## AsGe3S4Y8 in R-3m
r²SCAN results
L* value: 65
a* value: 1
b*: 3
metric chroma C*_ab: 3

## AgPd5Y3 in P6_3/mcm
r²SCAN results
L* value: 69
a* value: 7
b*: 0.00
metric chroma C*_ab: 7

## LaNiP in P63/mmc
r²SCAN results
L* value: 71
a* value: -2
b*: 2
metric chroma C*_ab: 2

## La2Ni3AuSn4 in P-4m2
r²SCAN results
L* value: 74
a* value: 1
b*: 7
metric chroma C*_ab: 7

## LaFe2Ga2B in P4/mmm
r²SCAN results
L* value: 75
a* value: 0.00
b*: 4
metric chroma C*_ab: 4

## Y2Ru2Ga in Immm
r²SCAN results
L* value: 77
a* value: -1
b*: -1
metric chroma C*_ab: 1

## AgAl3Ge2Y3 in P-62m
r²SCAN results
L* value: 77
a* value: 4
b*: -4
metric chroma C*_ab: 6

## CoGaRhZr in F-43m
r²SCAN results
L* value: 74
a* value: -3
b*: -1
metric chroma C*_ab: 4